First-principles data

Measurements on Ge (Fd-3m) find a shear modulus of 52 GPa (diamond cubic, 300 K, square root of c44(c11-c12)/2 from single-crystal constants), a Young's modulus of 131.1 GPa (298 K), a C11 of 129 GPa (diamond), a C12 of 48 GPa (single crystal, 300 K) and a C44 of 67 GPa (diamond, single crystal). DFT (r2SCAN) gives Ge (germanium) a Voigt–Reuss–Hill shear modulus of 54.09 GPa, a Young's modulus E in the Hill approximation of 129.4 GPa, an elastic modulus C11 of 125.3 GPa, an elastic modulus C12 of 43.84 GPa and an elastic modulus C44 of 65.39 GPa. PET-OMAD-S (machine-learned potential) predicts that BaCl2 (barium chloride) in No. 189 has a Voigt–Reuss–Hill shear modulus of 14.86 GPa, a Young's modulus E in the Hill approximation of 39.27 GPa, an elastic modulus C11 of 57.05 GPa, an elastic modulus C12 of 31.22 GPa, an elastic modulus C13 of 25.29 GPa and an elastic modulus C33 of 53.00 GPa. DFT (PBEsol) predicts that ScInAl2N4 in No. 82 has a Voigt–Reuss–Hill shear modulus of 70.53 GPa, a Young's modulus E in the Hill approximation of 185.7 GPa, an elastic modulus C11 of 231.7 GPa, an elastic modulus C12 of 139.9 GPa and an elastic modulus C13 of 143.5 GPa. Experiment gives Pd (Fm-3m) a shear modulus of 46.1 GPa (fcc), a Young's modulus of 121 GPa (fcc, 293 K, dynamic), a C11 of 227.1 GPa (fcc, 298 K), a C12 of 176 GPa (cubic, single crystal, 298 K, adiabatic), a C44 of 71.2 GPa (single crystal) and a Poisson's ratio of 0.39 (296 K, annealed). CHGNet 0.3.0 (machine-learned potential) predicts that Pd in Fm-3m has a Voigt–Reuss–Hill shear modulus of 30.65 GPa, a Young's modulus E in the Hill approximation of 86.48 GPa, an elastic modulus C11 of 183.0 GPa, an elastic modulus C12 of 150.3 GPa, an elastic modulus C44 of 46.63 GPa and a ν_H of 0.411. Stillinger-Weber (force field) predicts that Hg2CdSeTe2 in No. 44 has a Voigt–Reuss–Hill shear modulus of 17.87 GPa and a Young's modulus E in the Hill approximation of 47.39 GPa. SevenNet-l3i5 (machine-learned potential) gives LiAlSi in No. 129 a Voigt–Reuss–Hill shear modulus of 15.82 GPa, a Young's modulus E in the Hill approximation of 41.29 GPa, an elastic modulus C11 of 71.86 GPa, an elastic modulus C12 of 16.88 GPa, an elastic modulus C13 of 21.20 GPa and an elastic modulus C33 of 56.87 GPa. MACE-MPA-0 (machine-learned potential) predicts that AlGa2P3 in No. 156 has a Voigt–Reuss–Hill shear modulus of 41.79 GPa, a Young's modulus E in the Hill approximation of 107.7 GPa, an elastic modulus C11 of 149.6 GPa, an elastic modulus C12 of 58.91 GPa, an elastic modulus C13 of 47.72 GPa and an elastic modulus C33 of 156.2 GPa. PET-OMat-S (machine-learned potential) gives ordered Sn0.125Si0.875 in No. 115 (on the lattice of GeSi7) a Voigt–Reuss–Hill shear modulus of 49.36 GPa, a Young's modulus E in the Hill approximation of 127.1 GPa, an elastic modulus C11 of 174.3 GPa, an elastic modulus C12 of 49.89 GPa, an elastic modulus C13 of 75.60 GPa and an elastic modulus C33 of 144.8 GPa. DFT (PBE) gives rock-salt lanthanum arsenide in No. 225 a Voigt–Reuss–Hill shear modulus of 40.11 GPa, a Young's modulus E in the Hill approximation of 99.59 GPa, an elastic modulus C11 of 147.7 GPa, an elastic modulus C12 of 22.46 GPa and an elastic modulus C44 of 29.53 GPa. Experiment gives GaAs (F-43m) a shear modulus of 46.6 GPa and a Young's modulus of 116 GPa. AM05 gives WZ gallium arsenide a Voigt–Reuss–Hill shear modulus of 42.14 GPa, a Young's modulus E in the Hill approximation of 104.3 GPa, an elastic modulus C11 of 127.6 GPa, an elastic modulus C12 of 41.73 GPa and an elastic modulus C13 of 27.22 GPa. SevenNet-0 (machine-learned potential) predicts that ZrMoN2 in No. 25 has a Voigt–Reuss–Hill shear modulus of 108.4 GPa, a Young's modulus E in the Hill approximation of 291.3 GPa, a ν_H of 0.344, a polycrystalline longitudinal sound velocity of 7.549 km s⁻¹, a v_t (polycrystal) of 3.679 km s⁻¹ and a Debye temperature derived from elastic moduli of 550.6 K. DFT (PBE) gives LaLuO2S in No. 156 a Voigt–Reuss–Hill shear modulus of 16.10 GPa, a Young's modulus E in the Hill approximation of 42.51 GPa, an elastic modulus C11 of 105.4 GPa, an elastic modulus C12 of 57.12 GPa and an elastic modulus C13 of 20.62 GPa.